Calculated properties

Q: What does binary-encounter-Bethe (BEB) theory on G0W0 levels//ωB97X-D3(BJ) give for gaseous ZnClBr (name: bromochlorozinc) (remark: this method missed its lab check)?
A: The maximum total electron-impact ionization cross section is 10.2 Å².

Q: What does binary-encounter-Bethe (BEB) theory on Hartree-Fock orbitals with an ωB97M-V threshold give for gaseous CF2BrCF2Br (name: 1,2-dibromotetrafluoroethane) (remark: this method missed its lab check)?
A: The maximum total electron-impact ionization cross section is 13.0 Å².

Q: What does binary-encounter-Bethe (BEB) theory on Hartree-Fock orbitals with an ωB97M-V threshold give for gaseous Al2Me6 (name: trimethylaluminium dimer) (remark: this method missed its lab check)?
A: The maximum total electron-impact ionization cross section is 23.7 Å².

Q: What does binary-encounter-Bethe (BEB) theory on G0W0 levels//ωB97X-D3(BJ) give for gaseous GeMe4 (name: tetramethylgermane) (remark: this method missed its lab check)?
A: The maximum total electron-impact ionization cross section is 16.8 Å².

Task: estimate the binary-encounter-Bethe (BEB) theory on Hartree-Fock orbitals with an ωB97M-V threshold result for gaseous SbH2(iPr) (name: dihydrido(isopropyl)antimony) (remark: this method missed its lab check).
Answer: maximum total electron-impact ionization cross section 13.6 Å²

Q: What does binary-encounter-Bethe (BEB) theory on G0W0 levels//ωB97X-D3(BJ) give for gaseous SiH3(Me-amd) (name: (N,N'-dimethylacetamidinato)silane) (remark: this method missed its lab check)?
A: The maximum total electron-impact ionization cross section is 20.1 Å².

Q: What does binary-encounter-Bethe (BEB) theory on Hartree-Fock orbitals with an ωB97M-V threshold give for gaseous GeEt2 (name: diethylgermanium) (remark: this method missed its lab check)?
A: The maximum total electron-impact ionization cross section is 15.3 Å².

Q: What does binary-encounter-Bethe (BEB) theory on G0W0 levels//ωB97X-D3(BJ) give for gaseous Ta(NMe2)4 (name: tetrakis(dimethylamido)tantalum) (remark: not checked against measurements)?
A: The maximum total electron-impact ionization cross section is 42.6 Å² and the energy of the electron-impact ionisation cross-section maximum is 70 eV.